Simulation summary

formula	symmetry	case	method	remark	result
(110)-oriented Pt₃AuZn₄ surface	P4/mmm	10.1 Å thick film	HSE06	doubtful: it includes the strain energy of another functional's geometry	E_surf 1.52 J m-2
(100)-oriented zinc silicate surface	I4̄2m	11.8 Å thick film	r²SCAN	-	E_surf 1.02 J m-2
(101)-oriented NiCu₂Zn₃ surface	P4/mmm	10.4 Å thick film	LDA	-	work function φ 4.62 eV
Y₃Cu₂Ga₉	C2/m	substitutional Pb on the Ga site (PbGa) (6-fold site), sublattice concentration 1/18	HSE06	doubtful: it includes the strain energy of another functional's geometry	substitutional energy 1.07 eV
Ta2Pt4Ni3	C2/m	(001) surface, 15.1 Å film	PBEsol	-	computed VBM–CBM gap 0.00 eV
Hf₃Zr₉Mo₃C₁₄F	Cm	-	HSE06	-	near-Fermi-level density of states (DOS, window half-width ≈ 0.4 eV) 0.206 states/eV per atom
LiSrZnF₆	P312	-	PBEsol	-	near-Fermi-level density of states (DOS, window half-width ≈ 0.2 eV) 1.045 states/eV per atom; shear modulus (VRH average) 21.14 GPa; E_Hill 56.44 GPa; C11 81.16 GPa; C12 44.71 GPa; C13 44.39 GPa
Ti₂RuAu	P4/mmm	-	PBEsol	-	Debye temperature (elastic) 314.4 K
(100)-oriented Ti₂Au₃ surface	P4/nmm	11.8 Å thick film	MACE-MPA-0 (machine-learned potential)	-	E_surf 1.53 J m-2
Ba₃Rh₄Sn₄	I4̄2m	substitutional Al on the Sn site (AlSn), sublattice concentration 1/12	HSE06	-	near-Fermi-level density of states (DOS, window half-width ≈ 0.4 eV) 0.464 states/eV per atom
Zr6N6Te2S	P-31m	-	PBEsol	-	bulk modulus 151 GPa
Sc₄BiS₂	P2₁/m	-	r²SCAN	-	near-Fermi-level density of states (DOS, window half-width ≈ 0.4 eV) 0.544 states/eV per atom